formula, space group, case, theory, remark, result
"near-interface regular In–O bond, a-Al2O3 on a-InGaZn4O7", -, "2.0 Å into the amorphous InGaZn4O7 from interface 2, total charge 0, reaction: In-O + H2O → In-OH + H-O", HISS, "one path at one site in one model; more than one step, with one saddle converged; not checked against measurements", energy of the transition state relative to the neutral site alone and H2O in the gas 0.88 eV
CH3CH2SH(ads) on the clean (10-10) face of GaN, -, "coverage 1.01 per nm², reacted: split into C2H5S (on Ga) and H (on N), 1 S-H bond opened", r²SCAN+rVV10, not checked against measurements; other products may be lower, reactive adsorption energy from the gas (negative if exothermic) -2.85 eV
gaseous SiMe3(iBu), -, -, PBE0-D3(BJ), -, dipole moment 0.09 D; HOMO energy -7.78 eV; calculated HOMO-LUMO gap 7.53 eV; zero-point energy 611.0 kJ/mol; standard entropy at 298 K 459 J/(mol K); harmonic wavenumber of the strongest infrared band 856 cm-1
Al2MgO4 spinel, -, cobalt-for-aluminum substitution (Co_Al), HSE06 hybrid DFT, this charge state isn't settled, "distance from the Co atom to its nearest neighbour, O (charge +1) 1.87 Å; displacement of the Co atom from the lattice site (charge +1) 0.00 Å; distance from the Co atom to its nearest neighbour, O (charge 0) 1.92 Å; displacement of the Co atom from the lattice site (charge 0) 0.00 Å; distance from the Co atom to its nearest neighbour, O (charge -1) 2.06 Å; displacement of the Co atom from the lattice site (charge -1) 0.00 Å"
Al(CH3)BrCl* -> Al(CH3)Cl* + Br* on γ-TiAl(110) with Al termination, -, -, harmonic transition-state theory on optB88-vdW//rev-vdW-DF2, the same calculation in rev-vdW-DF2 missed its lab check on barriers, "log10 of the forward rate constant in s⁻¹ (200 °C) 11.1; log10 of the forward rate constant in s⁻¹ (300 °C) 11.4; log10 of the forward rate constant in s⁻¹ (400 °C) 11.5; log10 of the backward rate constant in s⁻¹ (300 °C, per site at unit coverages) 12.1; log10 of the reaction probability per collision from the gas (300 °C) 0.0"
a-SiO2 with CH3 bonded to surface Si at 4.1 groups/nm², -, "O atom (in C5H2F6O2; bonded to H and C; donating an H bond to O) of reacted hexafluoroacetylacetone (enol) (turned into C6H5F6O2 (with CH3 from the slab, on Si)), 0.69 nm⁻² coverage", r²SCAN on r²SCAN+rVV10 geometries, "one small patch, and a learned potential made the glass; other products may be lower", "Bader charge of O (ground state) -1.18 e; Bader charge of O (with the core hole, counting its charge) -0.74 e; adsorbate's gain of Bader electrons with the core hole (which overstates the charge transfer) 0.14"
gas-phase reaction Sc(allyl)3 → Sc(allyl)2 + allyl, -, -, a collision-limit estimate on ωB97M(2)//PBE0-D3(BJ), not checked against measurements, log10 of an upper bound on the high-pressure rate constant in s⁻¹ (200 °C) -14.4; log10 of an upper bound on the high-pressure rate constant in s⁻¹ (300 °C) -8.6; log10 of an upper bound on the high-pressure rate constant in s⁻¹ (400 °C) -4.5
Si30C10O55H30 supercell representing OSG (SiCOH) with 1 terminal methyl per 3 Si, -, "reaction Si-CH3 + H2 → Si-H + CH4 of one molecule with one Si-CH3 bond, scission of one 1.83 Å bond chosen for its low-lying transition state, with 3 O and 1 C around the attacked silicon and 3 H and 1 Si around the leaving carbon, whose other bonds lie 107°, 112° and 113° from it", PBE0-D3(BJ) on r²SCAN+rVV10 geometries, "barely checked against measurements; the glass is a bond-switching model; other bonds change too; probably about 0.2 eV too low, to judge by coupled cluster on molecules", transition-state energy (relative to the free gas and the empty glass) 2.85 eV; activation barrier (from the molecule's lowest state beside the bond) 2.96 eV
Si, "Fd-3m, No. 227", "decohesion at a (111) layer of interstitial nitrogen atoms, 1 N per 4 primitive in-plane unit cells (planar density 1.95 × 10¹⁴ cm⁻²), electrically neutral cell, cleaved between layers initially 2.36 Å apart, N on the relaxed fracture surface", r2SCAN meta-GGA, -, Bader charge of N -2.09 e; shortest N-Si distance 1.632 Å; height of N above the outermost host atom 0.47 Å; magnetic moment of N 0.01 μB
a free-standing (-101) film of 6 cation layers cut from monoclinic (P21/c) Hf0.5Zr0.5O2, -, "Hf and Zr in alternate planes, bare", r²SCAN+rVV10, not checked against measurements, polar displacement of the cations relative to the anions in the film's middle (in-plane magnitude) 0.067 Å; polar displacement of the cations relative to the anions in the film's middle (out-of-plane magnitude) 0.000 Å
"Ru/o-Hf0.5Zr0.5O2/Ru stack in short circuit ((111)-oriented Pca2_1 film, (0001)-oriented metal)", -, "6 cation planes thick, ordered alloy, hcp Ru strained to fit the film, abrupt single-domain model, polarization counted from cubic fluorite, with Si in place of all the outermost cations at its top interface, at the bottom electrode", TASK on r²SCAN+rVV10 geometries, the same calculation in r2SCAN+rVV10 missed its lab check; includes any change in the interface's bonding, change in the electron barrier on polarization switching (pointing away from the electrode minus toward it) -0.15 eV
unmodified (-111) face of monoclinic-phase ZrO2, -, "etch step NF3(g) → 2 F (each on 1 Zr) + F (on 2 Zr) + N (on 1 O), which forms NO, where the NO is held as a cation (NF3 breaking its N-F bond), 1.33 nm^2 surface supercell", r²SCAN+rVV10, -, zero-point correction to the activation barrier (from the adsorbed state) -0.04 eV; zero-point correction to the transition-state energy (relative to the separated reactants) -0.01 eV; zero-point correction to the adsorption energy before reaction 0.04 eV; zero-point correction to the reaction energy (from the separated reactants to the product) 0.01 eV